First-principles data

HSE06-D3(BJ)//r2SCAN+rVV10 gives the reaction Ru(C6H6)(chd·H)* + H2 → RuH(C6H6)* + chd·H2 on amorphous SiO2 with 4.1 OH per nm², carrying the product of O-H* + Ru(C6H6)(chd) → O-Ru(C6H6)(chd·H)* (1.45 nm² periodic slab model) (remark: not checked against measurements; one patch of a glass that a learned potential made; the precursor's own reaction is doubtful; the reference surface relaxed to a lower form; the slab has a lower form) a ΔE, separated reactants → adsorbed products of 0.27 eV, an overall reaction energy, separated reactants to separated products of 0.82 eV and an energy required to desorb the gaseous product of 0.56 eV.

RPBE//rev-vdW-DF2 gives the CHCHCHC* + O* → CCHCHC* + OH* step on the (111) surface of Ir (remark: not checked against measurements) a reaction energy with each species adsorbed separately of -0.02 eV.

rev-vdW-DF2//r2SCAN+rVV10 predicts that the reaction N-H* + HfCl4 → N-HfCl3* + HCl on amorphous Si3N4 with 4.3 NH2 and 4.3 NH per nm² (1.16 nm² cell) (remark: not checked against measurements; its edge-sharing tetrahedra may be unusually reactive; one patch of a glass that a learned potential made; the slab has a lower form) has a ΔE, separated reactants → adsorbed products of -1.08 eV, an overall reaction energy, separated reactants to separated products of -0.64 eV and an energy required to desorb the gaseous product of 0.44 eV.

r2SCAN+rVV10//rev-vdW-DF2 gives the reaction NbBr5* + SiCl3* → NbBr4* + SiBrCl3* on Si-terminated NbSi2(10-12) (remark: this method puts whole depositions too far uphill) a reaction energy with each species adsorbed separately of 0.18 eV.

rev-vdW-DF2 gives the reaction H2* → 2 H* on Ru(0001) precovered with 0.6 cymene per nm² (1.59 nm² cell, cymene: p-cymene) (remark: not checked against measurements) a reaction energy with each species adsorbed separately of -0.64 eV.

rev-vdW-DF2 gives the dissociation step Mo(NH2)(CO)3(ad) → Mo(CO)3(ad) + NH2(ad) on β-Mo2N(001) with mixed Mo/N termination (remark: this method puts whole depositions too far uphill) a reaction energy with each species adsorbed separately of 0.22 eV.

rev-vdW-DF2//r2SCAN+rVV10 predicts that the reaction SiH3(NiPr2) → SiH2(NiPr2)* + H* (SiH3(NiPr2) = (diisopropylamino)silane) at a full inhibitor layer of butanethiol (bound by BuSH → C4H9S* + ½ H2; 5.9 per nm²), less one molecule per cell, on bare Mo(110) (1.54 nm² cell) (remark: not checked against measurements; other bonds change too) has a ΔE, separated reactants → adsorbed products of -0.26 eV.

rev-vdW-DF2//r2SCAN+rVV10 predicts that the reaction Hf(MeCp)2Me(OMe) → Hf(MeCp)2(OMe)* + Me* (Hf(MeCp)2Me(OMe) = methoxo(methyl)bis(methylcyclopentadienyl)hafnium) at a full inhibitor layer of acetic acid (bound by AcOH → C2H3O2* + ½ H2; 6.7 per nm²), less one molecule per cell, on bare Cu(111) (1.48 nm² cell) (remark: not checked against measurements; a product has no bond to the surface, and might desorb; the inhibitors move aside, over an unknown barrier) has a ΔE, separated reactants → adsorbed products of 0.67 eV.